Calculations on strontium-doped HfO$_2$, antipolar orthorhombic phase (Pbca), 3.12% of cation sites doped, 1.56% of oxygen sites vacant as compensation (clamped to the polar phase's (001) plane at +1% biaxial strain, in its own lowest orientation, one quasi-random Hf31SrO63 cell) with PBEsol (remark: not checked against measurements) yield a smallest of the three pseudocubic lattice parameters of 4.973 Å, an intermediate pseudocubic lattice parameter of 5.073 Å and a longest pseudocubic lattice parameter of 5.292 Å.
Calculations on HfO$_2$:Be (3.12 cat%) in the monoclinic P21/c phase with compensating V_O on 1.56% of sites (clamped to the polar phase's (001) plane at 0% biaxial strain, in its own lowest orientation, one quasi-random Hf31BeO63 cell) with r2SCAN+rVV10 (remark: not checked against measurements) yield a smallest of the three pseudocubic lattice parameters of 5.032 Å, an intermediate pseudocubic lattice parameter of 5.232 Å and a longest pseudocubic lattice parameter of 5.243 Å.
With LDA, we obtain for antimony-doped ZrO$_2$, antipolar orthorhombic phase (Pbca), 18.8% of cation sites doped, 4.69% of oxygen sites vacant as compensation (stress-free, one quasi-random Zr26Sb6O61 cell) (remark: not checked against measurements; a more distorted form of the stress-free antipolar phase is lower) a smallest of the three pseudocubic lattice parameters of 5.035 Å, an intermediate pseudocubic lattice parameter of 5.082 Å and a longest pseudocubic lattice parameter of 5.239 Å.
Calculations on antipolar orthorhombic (Pbca) Hf0.5Zr0.5O2 with Gd on 6.25% of the cation sites and compensating vacancies on 1.56% of the O sites (clamped to the polar phase's (111) plane at 0% biaxial strain, in its own lowest orientation, one quasi-random Hf15Zr15Gd2O63 cell) with LDA (remark: not checked against measurements) yield a smallest of the three pseudocubic lattice parameters of 4.993 Å, an intermediate pseudocubic lattice parameter of 5.047 Å and a longest pseudocubic lattice parameter of 5.207 Å.
With HSE06, we obtain for P42/nmc-phase ZrO$_2$ with 12.5% V cation substitution compensated by vacancies on 3.12% of the cation sites (stress-free, one quasi-random Zr27V4O64 cell) (remark: not checked against measurements; the tetragonal cell is distorted, and is tetragonal only on average) a smallest of the three pseudocubic lattice parameters of 5.063 Å, an intermediate pseudocubic lattice parameter of 5.068 Å and a longest pseudocubic lattice parameter of 5.269 Å.
Calculations on antipolar orthorhombic (Pbca) ZrO2 with In on 12.5% of the cation sites and Nb on 12.5% of the cation sites (stress-free, one quasi-random Zr24In4Nb4O64 cell) with LDA (remark: not checked against measurements) yield a smallest of the three pseudocubic lattice parameters of 4.972 Å, an intermediate pseudocubic lattice parameter of 5.025 Å and a longest pseudocubic lattice parameter of 5.198 Å.
With r2SCAN+rVV10, we obtain for the tetragonal P42/nmc phase of Hf$_{0.5}$Zr$_{0.5}$O$_2$ with Sc on 6.25% of the cation sublattice, 1.56% of O sites vacant for charge compensation and a further 3.12% vacant without compensation (stress-free, one quasi-random Hf15Zr15Sc2O61 cell) (remark: not checked against measurements) a smallest of the three pseudocubic lattice parameters of 5.065 Å, an intermediate pseudocubic lattice parameter of 5.066 Å and a longest pseudocubic lattice parameter of 5.155 Å.
With LDA, we obtain for tetragonal (P42/nmc) ZrO$_2$:Tm with Tm at a cation-site fraction of 12.5% and compensating V_O at an O-site fraction of 3.12% (stress-free, one quasi-random Zr28Tm4O62 cell) (remark: not checked against measurements) a smallest of the three pseudocubic lattice parameters of 5.057 Å, an intermediate pseudocubic lattice parameter of 5.066 Å and a longest pseudocubic lattice parameter of 5.079 Å.
Calculations on tetragonal (P42/nmc) Hf$_{0.5}$Zr$_{0.5}$O$_2$:La with La at a cation-site fraction of 6.25% and compensating V_O at an O-site fraction of 1.56% (clamped to the polar phase's (111) plane at -1% biaxial strain, in its own lowest orientation, one quasi-random Hf15Zr15La2O63 cell) with r2SCAN (remark: not checked against measurements; the tetragonal cell is distorted, and is tetragonal only on average) yield a smallest of the three pseudocubic lattice parameters of 5.116 Å, an intermediate pseudocubic lattice parameter of 5.128 Å and a longest pseudocubic lattice parameter of 5.270 Å.
Calculations on tetragonal (P42/nmc) Hf$_{0.5}$Zr$_{0.5}$O$_2$:Sr with Sr at a cation-site fraction of 6.25% and compensating V_O at an O-site fraction of 3.12% (clamped to the polar phase's (111) plane at 0% biaxial strain, in its own lowest orientation, one quasi-random Hf15Zr15Sr2O62 cell) with PBEsol (remark: not checked against measurements; the tetragonal cell is distorted, and is tetragonal only on average) yield a smallest of the three pseudocubic lattice parameters of 5.120 Å, an intermediate pseudocubic lattice parameter of 5.132 Å and a longest pseudocubic lattice parameter of 5.146 Å.
With r2SCAN+rVV10, we obtain for scandium-doped ZrO$_2$, antipolar orthorhombic phase (Pbca), 12.5% of cation sites doped, 3.12% of oxygen sites vacant as compensation (stress-free, one quasi-random Zr28Sc4O62 cell) (remark: not checked against measurements) a smallest of the three pseudocubic lattice parameters of 5.043 Å, an intermediate pseudocubic lattice parameter of 5.110 Å and a longest pseudocubic lattice parameter of 5.219 Å.
Calculations on non-polar orthorhombic (Pbcn) HfO2 with Gd on 6.25% of the cation sites and Nb on 6.25% of the cation sites (stress-free, one quasi-random Hf28Gd2Nb2O64 cell) with r2SCAN (remark: not checked against measurements) yield a smallest of the three pseudocubic lattice parameters of 4.933 Å, an intermediate pseudocubic lattice parameter of 5.228 Å and a longest pseudocubic lattice parameter of 5.746 Å.
With HSE06, we obtain for tetragonal ZrO$_2$ in P42/nmc with non-compensating O vacancies at 3.12% of the O sites (stress-free, Zr32O62 cell) (remark: not checked against measurements) a smallest of the three pseudocubic lattice parameters of 5.069 Å, an intermediate pseudocubic lattice parameter of 5.069 Å and a longest pseudocubic lattice parameter of 5.189 Å.
With r2SCAN, we obtain for nonpolar orthorhombic Pbcn ZrO$_2$ co-doped with 6.25% Sc on the cation sublattice and 3.12% F on the anion sublattice (stress-free, one quasi-random Zr30Sc2O62F2 cell) (remark: not checked against measurements) a smallest of the three pseudocubic lattice parameters of 4.985 Å, an intermediate pseudocubic lattice parameter of 5.236 Å and a longest pseudocubic lattice parameter of 5.721 Å.
Calculations on Si-doped t-HfO$_2$ (P42/nmc) at 12.5% of cation sites, with dopants filling successive neighbouring cation planes perpendicular to the polar-phase c axis (stress-free, Hf28Si4O64 cell) with r2SCAN (remark: not checked against measurements; the tetragonal cell is distorted, and is tetragonal only on average) yield a smallest of the three pseudocubic lattice parameters of 5.004 Å, an intermediate pseudocubic lattice parameter of 5.005 Å and a longest pseudocubic lattice parameter of 5.238 Å.
With r2SCAN, we obtain for monoclinic ZrO$_2$ (P21/c) alloyed with Ti at 12.5% of the metal sites (clamped to the polar phase's (001) plane at +2% biaxial strain, in its own lowest orientation, one quasi-random Zr28Ti4O64 cell) (remark: not checked against measurements) a smallest of the three pseudocubic lattice parameters of 5.117 Å, an intermediate pseudocubic lattice parameter of 5.130 Å and a longest pseudocubic lattice parameter of 5.401 Å.